First-principles data

1. the gas-phase ligand exchange CuI + Al(CH3)3 → Cu(CH3) + Al(CH3)2I: collision-limit rate theory on ωB97M-V//ωB97X-D3(BJ) (remark: not checked against measurements; no saddle was found, and the real rate may be far lower; the pair may be trapped as a complex) common logarithm of an upper bound on the high-pressure-limit reaction probability per collision at 100 °C -3.9, common logarithm of an upper bound on the high-pressure-limit reaction probability per collision at 200 °C -3.0, common logarithm of an upper bound on the high-pressure-limit reaction probability per collision at 300 °C -2.4, common logarithm of an upper bound on the high-pressure-limit reaction probability per collision at 400 °C -2.0